Simulation summary

* ZrSnO4 (space group P212121): rigid-ion Morse (force field) (remark: doubtful: the reference from which the result counts may be unsound) enthalpy of mixing ΔH_mix from the Pbca end members ZrO2 and SnO2 3.637 meV/atom
* zirconium tin oxide ZrSn7O16 (space group P1): DFT-LDA (remark: doubtful: it includes the strain energy of another functional's geometry) enthalpy of mixing ΔH_mix from the Pbca end members ZrO2 and SnO2 6.862 meV/atom